First-principles data

MgSb2O6 (P-31m) was studied in r²SCAN (remark: without LO-TO splitting), where its maximum zone-center phonon frequency (no LO-TO splitting) equals 661 cm^-1.

K₃In₂Br₅ (I4/mmm) (+3.38% shear strain between [110] and [001]) was studied in PET-OMat-S (machine-learned potential) (remark: without LO-TO splitting), where its maximum zone-center phonon frequency (no LO-TO splitting) equals 127 cm^-1.

Within PBEsol, Ca₂OTe (P4/nmm) (remark: without LO-TO splitting) is found to have a maximum zone-center phonon frequency (no LO-TO splitting) of 419 cm^-1.

InGa₅PBi₅ (Pmm2) was studied in r²SCAN (remark: without LO-TO splitting), where its maximum zone-center phonon frequency (no LO-TO splitting) equals 282 cm^-1.